Calculated properties

compound  theory  remark  ΔrE for separately adsorbed species [eV]
elementary step Rh(CO)₂* + * → Rh(CO)* + CO* on Rh(111)  RPBE//rev-vdW-DF2  this method puts whole depositions too far uphill  0.00
surface reaction cyclo[BBB](ads) → BBB(ads) on Ru(0001)  r²SCAN+rVV10//rev-vdW-DF2  not checked against measurements  -0.93